formula & space group & system & method & remark & result \\
\hline
amorphous In-Ga-Zn-O (In:Ga:Zn = 3:1:1) & - & O atom (bonded to 3 In, 1 Ga and 1 Zn; 3.99 Å from the defect) at an O vacancy holding one H (charge +1; as H on metal; the missing O was bonded to 4 In; nearest metals In at 2.1 Å, In at 2.3 Å, In at 2.3 Å, In at 2.5 Å and In at 3.1 Å) & LAK on r²SCAN geometries & such values missed their lab check; a learned potential made the glass & ¹⁷O C_Q 1.37 MHz \\
Si (Fd-3m) with Ti on 3.12% of the Si sites (1.5×10²¹ cm⁻³) & - & periodic array of neutral dopants, at the undoped r2SCAN lattice, no spin-orbit coupling & LAK on r²SCAN geometries & not checked against measurements & EV(doped) − EV(undoped) with the host cores aligned -0.180 eV; valence-band-edge spectral weight after doping 83 %; Ti-projected weight of the valence-band edge 24 % \\
Al₂O₃ & #167 & decohesion at a (01-12) layer of scandium atoms substituting for aluminum, corundum-type structure, 2.05 Sc per nm² or 1 per 2 primitive cells of the plane, neutral cell, cut between atomic planes 1.35 Å apart, with O outermost on both sides & r2SCAN & not checked against measurements; may depend on the slab's thickness & relaxed ΔW_sep per Sc atom (bulk-to-surface E_seg, negative if embrittling) -1.01 eV; relative shift of the relaxed separation work from the pure-crystal value -8.5 %; relaxed cleavage energy (sum over both faces) 3.60 J m⁻² \\
the fifth transition state in the aqueous cleavage of the Si-N bond of Si(NH2)2F-N(SiH3)2 (a cluster model of silicon nitride) by H2PO4⁻ & - & 3 further explicit waters, etchant at 1 mol/L, associative path; at this point: Si-N breaks & ωB97M-V/SMD//B3LYP-D4 & - & Wiberg bond index of the Si–N bond to the leaving group 0.05; partial charge on the central Si from IAO population analysis 1.87 e; net atomic charge of the leaving N from IAO population analysis -1.19 e \\
ordered Ga₀.₈₇₅Al₀.₁₂₅As & #216 & magnesium interstitial (Mgᵢ), an ordered alloy & HSE06 + a hydrogenic model with r²SCAN's band mass & a lower state may be missing; spin-orbit coupling matters here, and is left out; this method missed its lab check & E(+/2+) - E_VBM 1.46 eV; E_CBM - E(+/2+) 0.03 eV; E(0/+) - E_VBM 1.48 eV; E_CBM - E(0/+) 0.00 eV \\
oxygen vacancy near the SiO₂/Si(110) interface & - & 4.3 Å into the amorphous SiO2 from interface 1, at a site bonded to 2 Si & HSE06 & one site in one model; one charge is only metastable; this method missed its lab check; includes rebonding & ΔQ between the relaxed geometries of charge states +2 and 0 13.1 amu^½ Å \\
second intermediate on the aqueous F⁻ pathway for breaking the Si-Ge bond of the SiF₃-Ge(GeH₃)₃ cluster representing SiGe & - & 3 further explicit waters, etchant at 1 mol/L, associative path; at this point: adduct & B3LYP-D4/C-PCM & - & d(Si–Ge) for the bond to the leaving group 2.478 Å; Si-O bond length (entering group) 1.967 Å; ∠(new bond, bond to LG) 90 ° \\
c-Si & - & zinc on a lattice site paired with the cobalt interstitial (Zn_Si–Coᵢ), charge -1, spin 1, about C3v symmetry, nucleus: Si with 3 Si at 2.34 Å, 1 Zn at 2.43 Å and 1 Co at 2.65 Å, 2.65 Å from the atom with the most spin, mean of 3 alike & r²SCAN on HSE06 geometries & - & spin density integrated over the atom's Voronoi cell 0.031 electrons \\
reaction cyclo[C(CHC)CCCHCH]* → cyclo[CCCCHCH]* + CHC* on Ru(10-15) precovered with 8.9 O per nm² & - & 1.35 nm² cell & harmonic transition-state theory on optB88-vdW//rev-vdW-DF2 & the same calculation in rev-vdW-DF2 missed its lab check on clean surfaces' barriers; the layer rearranges into a higher form than its reference, and a lower one may exist; the search may have missed a lower arrangement of the layer & lg(k_fwd/s⁻¹) at 200 °C -2.1; lg(k_fwd/s⁻¹) at 300 °C 0.6; lg(k_fwd/s⁻¹) at 400 °C 2.5; log10 of the site-normalized backward rate constant in s⁻¹ at unit coverages, 300 °C 5.4 \\
amorphous Ga-Zn mixed oxide with a molar Ga-to-Zn ratio of 2:1 & - & Zn atom (bonded to 4 O; 3.98 Å from the defect) at an O vacancy holding one H (charge +1; as H on metal; the missing O was bonded to 2 Ga and 1 Zn; nearest metals Ga at 1.7 Å, Zn at 1.8 Å, Ga at 3.0 Å, Zn at 3.3 Å and Ga at 3.5 Å) & r2SCAN & not checked against measurements; a learned potential made the glass; without the cell's charged background, about 0.2 eV higher per unit of positive charge; with the core hole its sign may differ & initial-state Zn 1s binding energy relative to the average for zinc in the defect-free film -0.54 eV; initial-state ΔBE(Zn 1s) vs. the same atom without the defect -0.17 eV \\
reaction AlCl3* → AlCl2* + Cl* on Al-terminated γ-TiAl(110) precovered with 8.8 Cl per nm² & - & 1.37 nm² cell & RPBE//rev-vdW-DF2 & the layer has a lower arrangement that the search missed; the surface itself rearranges; the layer rearranges into a higher form than its reference, and a lower one may exist; the search may have missed a lower arrangement of the layer; may include a further rebuilding of the surface; the layer is metastable; only an estimate, as no saddle converged & ETS relative to the gas-phase reactant 2.46 eV; change in transition-state energy from the clean surface, with both energies relative to the gas 3.44 eV \\
amorphous Ga-Zn mixed oxide with a molar Ga-to-Zn ratio of 5:1 & - & O atom (bonded to 2 Ga and 1 Zn; 3.16 Å from the defect) at interstitial H (charge +1; as a hydroxyl; nearest metals Ga at 2.4 Å, Ga at 2.4 Å, Ga at 2.5 Å, Ga at 2.9 Å and Zn at 3.1 Å) & HSE06 on r²SCAN geometries & such values missed their lab check; a learned potential made the glass & ¹⁷O C_Q 5.47 MHz \\
Al- and Ta-codoped o-HfO₂ (Pca2₁), Al at 6.25% and Ta at 6.25% of the cation sublattice & - & (001) film at -2% biaxial strain, one quasi-random Hf28Al2Ta2O64 cell, uniform polarization reversal through the tetragonal structure & HSE06 on r²SCAN+rVV10 geometries & - & calculated band gap (at the transition state) 5.50 eV \\
the reaction Ti(CH3)Cl3* → Ti(CH2)Cl3* + H* on Al-terminated Al3Ti(110) precovered with 10.0 Cl per nm² & - & 1.4 nm² cell & rev-vdW-DF2 & this method missed its lab check on clean surfaces' barriers; the surface itself rearranges; an adsorbed state may be short-lived; the layer has a lower arrangement that the search missed; the layer rearranges into a higher form than its reference, and a lower one may exist; may include a further rebuilding of the surface; a lower path may have been missed & energy barrier for the surface reaction from the adsorbed initial state 2.24 eV \\
SiH2Cl2 adsorbed on bare ZrN(100) & - & coverage 0.73 per nm², intact & r²SCAN+rVV10 & this method missed its lab check; at best metastable, as a reacted form is lower in r2SCAN+rVV10 & energy of adsorption, negative when adsorption is favorable -2.44 eV \\
rhombohedral YOF & #166 & substitutional nickel impurity at the yttrium site (NiY), with the pure elements as reservoirs & r²SCAN with HSE06 band edges & not checked against measurements & defect formation energy at mid-gap 8.17 eV; lowest-formation-energy charge state at midgap -1 e \\